DFT results

| compound | space group | system | method | result |
|---|---|---|---|---|
| Al$_5$C$_3$N | P6$_3$/mmc | - | r²SCAN's bands fitted to HSE06's (with spin-orbit coupling) | SOC-included HSE06 gap of the input bands 2.31 eV |
| Mn$_2$HF$_3$ | P2$_1$/c | - | r²SCAN+U | calculated smallest direct gap 3.23 eV |
| Ge$_3$Sb$_4$Te$_3$ | R3m | (10$\bar{1}$7)-oriented surface | r²SCAN+rVV10 | surface energy 0.49 J/m2 |
| NaZnP | P4/nmm | - | r²SCAN | mass density 3.56 g/cm^3; ΔE vs. competing phases 21 meV atom⁻¹; cohesive energy 2.51 eV atom⁻¹ |